First-principles data

Calculations on AlHCl2 on Cu(111) with RPBE//rev-vdW-DF2 (remark: the same calculation in rev-vdW-DF2 missed its lab check on binding energies) yield a harmonic free energy of adsorption at 10 Pa and 200 °C of 0.61 eV, a harmonic free energy of adsorption at 10 Pa and 300 °C of 0.86 eV and a harmonic free energy of adsorption at 10 Pa and 400 °C of 1.10 eV. Calculations on the reaction HfCp(NMe2)3 → C11H22HfN3* + H* (by C-H scission; HfCp(NMe2)3 = (cyclopentadienyl)tris(dimethylamido)hafnium) at a full inhibitor layer of pyrrole (bound by pyrrole → C4H4N* + ½ H2; 4.7 per nm²), less one molecule per cell, on bare W(110) (1.48 nm² cell, gas at 10 Pa) with transition-state theory on optB88-vdW//r²SCAN+rVV10 (remark: not checked against measurements; a product has no bond to the surface, and might desorb; assumes that the H is carried off; with estimated vibrations) yield a log10 of the site-normalised net rate (s⁻¹) at 150 °C, parallel reactions not considered of -1.9, a log10 of the site-normalised net rate (s⁻¹) at 250 °C, parallel reactions not considered of -2.8 and a log10 of the site-normalised net rate (s⁻¹) at 350 °C, parallel reactions not considered of -3.5. With vdW-DF2, we obtain for SiCl2/CoSi2(111), clean surface, Si-Co-Si trilayer termination (coverage 0.91 per nm², intact) (remark: not checked against measurements) an E_ads (negative for stable adsorption) of -1.52 eV. With rev-vdW-DF2, we obtain for ScCl3 adsorbed on (111)-oriented Al3Sc with Al/Sc termination after predeposition of 10.3 Sc atoms/nm² (1.16 nm² cell) (remark: it may split as it lands) an adsorbate net charge from Bader charge analysis of -1.10 e, a change in surface work function after adsorption of 0.37 eV and a highest adsorbate normal-mode frequency (harmonic approximation) of 286 cm-1. With HSE06 on r²SCAN geometries, we obtain for an O atom (bonded to 3 In and 1 Ga; 3.27 Å from the defect) at interstitial H (charge -1; as a hydroxyl; nearest metals Ga at 2.4 Å, Ga at 2.4 Å, In at 2.6 Å, In at 2.7 Å and In at 2.9 Å) in amorphous InGaZnO4 cooled from the melt at 3 K/ps (remark: such values missed their lab check; a learned potential made the glass; metals trap two of the electrons, and in HSE06 such forms are almost never as stable as charge +1) an oxygen-17 quadrupolar coupling C_Q of 1.50 MHz. With RPBE//r²SCAN+rVV10, we obtain for the etch step (*O)3Zr(OH) + HCl(g) → (*O)3ZrCl + H2O(g) (HCl replacing OH; Zr in place of the reacting Si atom) on α-cristobalite SiO2(101) surface with 4.9 single silanols/nm² (1.63 nm² cell) (remark: r2SCAN+rVV10 missed its lab check on barriers; a higher saddle may lie on the way; the saddle covers only a later part of the step; the saddle covers only part of the step; the saddle may be that of another motion) a backward barrier from the surface-bound products of 0.14 eV. Calculations on the reaction [C4H11N]* + MoCl5 → [C4H11N]·MoCl5 at a full inhibitor layer of butylamine (bound by BuNH2 → C4H11N*; 1.7 per nm²), less one molecule per cell, on a-Si3N4 with 4.3 NH2/nm² and 4.3 NH/nm² (1.16 nm² cell) with rev-vdW-DF2//r²SCAN+rVV10 (remark: not checked against measurements; its edge-sharing tetrahedra may be unusually reactive; one patch of a glass that a learned potential made; the slab has a lower form) yield a transition-state level, with the zero of energy at the separated reactants of 0.33 eV, an activation energy Ea referenced to the adsorbed state of 2.08 eV, a ΔEr for forming the adsorbed products from the non-interacting reactants of -0.24 eV and a ΔEr for non-interacting reactants going to non-interacting products of 0.81 eV. Calculations on the reaction Si-CH3 + NH3 → Si-NH2 + CH4 of one molecule with one Si-CH3 bond in amorphous Si40C44H60 (SiC:H, [H] = 42 at.%) (at one 1.89 Å bond picked as typical, with the attacked Si bonded to 4 C, and the leaving C to 3 H and 1 Si at angles of 104°, 109° and 122° to the bond, in the product) with r²SCAN+rVV10 (remark: the glass is a bond-switching model) yield a Bader effective charge of the Si being attacked of 2.89 e and an atoms-in-molecules (AIM) net charge of the molecule's nitrogen of -1.62 e. With r²SCAN-D4/SMD//B3LYP-D4 with no outer waters, we obtain for the aqueous conversion of [Ru(C6H12NO4)(H2O)2]²⁺ (octahedral, doublet, ligand bound by 2 alcohol OH, 1 amine N and 1 carboxyl O, protonated at coordinated alcohol O ×2) to [Ru(C6H12NO4)(H2O)3]²⁺ (octahedral, doublet, ligand bound by 1 alcohol OH, 1 amine N and 1 carboxyl O, protonated at alcohol O and coordinated alcohol O) (balanced by liquid water; ligand, in any protonation state: bicinate) (remark: not checked against measurements) a standard Gibbs energy difference (products − reactants) at 25 °C of -6.1 kJ/mol. Calculations on Zn substituting for Ga in zinc blende GaP [F-43m] (in its lowest form at each charge) with r²SCAN (remark: not checked against measurements) yield a ΔV_rel (q = -1, EF = EV) of -1.3 Å³, a relaxation volume for q = -1, EF at the CBM of 1.8 Å³, a linear strain dependence of the formation energy under in-plane biaxial tension on (001), defect charge -1, Fermi level pinned at the valence band edge of 8 meV/% and a rate of change of formation energy with axial tensile strain, stress applied along [110] only, charge -1, electron chemical potential at the valence band maximum of 4 meV/%. Calculations on interstitial Fe in zinc-blende SiGe [F-43m] (an ordered alloy, charge +1, spin 3/2, about C3v symmetry, nucleus: Si with 4 Ge at 2.40 Å, 4.62 Å from the atom with the most spin, mean of 3 alike) with HSE06 (remark: the isotropic part lacks core polarization) yield a ²⁹Si a_iso of -2.23 MHz and an anisotropic HF interaction constant b for ²⁹Si (defined by A∥ = a + 2b) of -0.31 MHz. Calculations on one impact of a neutral 25 eV Ar atom on Si(100)-(2×1), with one Cl on each dimer atom (incident along the normal, aimed at a point 0.1 Å from the highest Si atom, on a line that passes 0.75 Å from Cl 1.9 Å above the top and 0.10 Å from Si at the top, slab at 0 K, depths below the host's highest atom, negative above it) with r²SCAN molecular dynamics (remark: one trajectory, not a mean) yield a substrate kinetic energy Ek at 347.3 fs of 7.30 eV and a substrate kinetic energy Ek at 431.3 fs of 6.53 eV. With harmonic transition-state theory on RPBE//rev-vdW-DF2, we obtain for the decomposition of adsorbed Ru(cyclo[CH2CHCHCHCHCH])(CO)3 to adsorbed Ru(CO)3 and adsorbed cyclo[CH2CHCHCHCHCH] on the aluminum-terminated (100) surface of RuAl a decadic logarithm of the forward rate coefficient in s⁻¹ at 200 °C of 12.7, a decadic logarithm of the forward rate coefficient in s⁻¹ at 300 °C of 12.7, a decadic logarithm of the forward rate coefficient in s⁻¹ at 400 °C of 12.7 and a 300 °C reverse rate constant per site at unit coverages, log10(k/s⁻¹) of -7.9. Calculations on gaseous Ti(iPr)(OMe)3 (name: isopropyltrimethoxotitanium) with ωB97M-V//ωB97X-D3(BJ) yield a ΔE for cation relaxation from the neutral equilibrium structure of -0.84 eV. With RPBE on rescaled PBEsol geometries, we obtain for a free-standing 1.18 nm thick (100) film of Pt [Fm-3m] (6 atomic layers, 300 K, current along [011]) (remark: not checked against measurements) a ballistic conductance normalised to width of 23.2 G₀/nm, a Sharvin conductance per unit cross section GSh/A of 1.50 ×10¹⁵ S/m², a ballistic conductance per unit area relative to bulk of 0.747 and a ratio of electrical conductivity to that of the bulk for a common constant relaxation time of 0.517. Calculations on electron-impact cracking of CrO(OH) gas to Cr(OH)⁺ + O + 2e⁻ with ωB97M-V//ωB97X-D3(BJ) (remark: not checked against measurements; unsure, as CCSD(T) disagrees) yield a thermochemical threshold at 0 K of 12.58 eV. Calculations on Ti3Rh2In3 [P-62m] (r2SCAN structure) with r²SCAN+SOC yield a ballistic conductance per unit area across the (0001) plane of 0.376 ×10¹⁵ S/m², a ballistic conductance per unit area across the (10-10) plane of 0.191 ×10¹⁵ S/m², a ballistic conductance per unit area across the (11-20) plane of 0.187 ×10¹⁵ S/m² and a ballistic conductance per unit area across the (10-11) plane of 0.351 ×10¹⁵ S/m². Calculations on a Si atom (bonded to 3 O at 1.61 to 1.63 Å; 0.0 Å from the defect's centre; 2.6 Å into the amorphous SiO2 from the interface) at a Si dangling bond (backed by three O) (charge 0; spin moment 1 μB; 2.6 Å into the amorphous SiO2 from the interface) in a stack of structural model 2 of SiO2 on (001)-oriented Si with HSE06 (remark: one small model of the interface) yield an IAO partial charge on Si in the ground state of 1.39 e. With rev-vdW-DF2, we obtain for SiClF3 adsorbed on Si-terminated ZrSi2(021) (axes c < a < b) (remark: this method missed its lab check on binding energies) a harmonic free energy of adsorption at 10 Pa and 200 °C of 0.91 eV, a harmonic free energy of adsorption at 10 Pa and 300 °C of 1.14 eV and a harmonic free energy of adsorption at 10 Pa and 400 °C of 1.36 eV. Calculations on gas-phase fragmentation of the GeF2(NH2)2⁻ anion to F⁻ and neutral GeF(NH2)2 with ωB97M-V//ωB97X-D3(BJ) (remark: not checked against measurements) yield a dissociation energy at 0 K of 2.39 eV. Calculations on V_O in a-In-Ga-Zn-O (In:Ga:Zn = 1:3:2) (168-atom sample no. 2, Fermi level at the conduction band minimum, against ½O2) with HSE06 (remark: a learned potential made the glass; not checked against measurements) yield a ΔEf(min) + ΔEm(long-range) for charge state +2 of 4.50 eV. With harmonic transition-state theory on rev-vdW-DF2, we obtain for the surface reaction HfCl2_ads → HfCl_ads + Cl_ads on HfN(100), Hf/N termination (remark: this method missed its lab check on barriers) a decadic logarithm of the forward rate coefficient in s⁻¹ at 200 °C of -0.8, a decadic logarithm of the forward rate coefficient in s⁻¹ at 300 °C of 1.6 and a decadic logarithm of the forward rate coefficient in s⁻¹ at 400 °C of 3.2. Calculations on a Zn atom (bonded to 4 O; 3.74 Å from the defect) at an O vacancy (charge +2; the missing O was bonded to 3 In; nearest metals In at 2.1 Å, In at 2.6 Å, In at 3.4 Å, In at 3.5 Å and In at 3.5 Å) in amorphous In-Zn oxide (In:Zn = 2:1) with r²SCAN (remark: such values missed their lab check; a learned potential made the glass) yield a C_Q (e²qQ/h) of ⁶⁷Zn of -18.8 MHz and an EFG tensor asymmetry of 0.89. Calculations on Rh(Me-amd)(CO)2 adsorbed on Al/Rh-terminated RhAl(110) (Me-amd: N,N'-dimethylacetamidinate) with detailed balance with unit sticking on optB88-vdW//rev-vdW-DF2 (remark: the same calculation in rev-vdW-DF2 missed its lab check on binding energies) yield a log10 of the desorption rate constant in s⁻¹ at 200 °C of -11.8, a log10 of the desorption rate constant in s⁻¹ at 300 °C of -6.2 and a log10 of the desorption rate constant in s⁻¹ at 400 °C of -2.4.